Simulation summary

[DFT-r2SCAN] Ta substituting for Ti at the (131) twin boundary in C54 TiSi2, most stable site, one solute atom per 0.73 nm², with a the shortest axis and c the longest: shortest Ta-Si distance from the solute = 2.58 Å, shortest Ta-Ti distance from the solute = 3.15 Å, Bader charge of the Ta solute = 0.89 e, Voronoi volume of the Ta solute = 14.4 Å³